Computed values

WC run on cubic K2NaMoF6 (Fm-3m) finished: calculated band-gap energy = 1.98 eV
PBE run on Sb2SeTe2, two-dimensional (2D) nanosheet, biaxial strain ε_∥ = +2.4% finished: average nearest-neighbor distance ⟨d_NN⟩ = 3.032 Å, vertical height h between the lowest and highest atoms = 6.926 Å, shortest Se–neighbor distance in the first coordination shell = 3.061 Å, d_max from Se to its first coordination shell = 3.061 Å
PBE run on alpha-HGaO2 (Pnma) finished: bulk elastic modulus = 123 GPa
r2SCAN+D3(BJ) run on monoclinic TaPt2Te6 (C2/m), under 4.5 GPa pressure finished: average volume per atom = 24.5 Å3/atom
PBEsol run on rhombohedral NbBGe2 (R3m), under 20 GPa pressure finished: volume change = -11.45 %
rev-vdW-DF2 run on trigonal Bi2AuAlSe5 (P3m1) finished: density ρ = 7.754 g/cm^3, average nearest-neighbor distance ⟨d_NN⟩ = 2.767 Å, length of lattice vector a = 4.033 Å, length of lattice vector c = 15.77 Å, average of the 6 shortest interatomic distances from the Bi site = 2.975 Å
GLLB-SC run on monoclinic InGaAl2O6 (Cm), uniaxially strained by +1.5% along [001] finished: calculated direct band gap = 5.222 eV
PBE run on orthorhombic AgB4Ge (Pmmm) finished: average DOS within approximately ±0.2 eV of the Fermi level = 0.285 states/eV per atom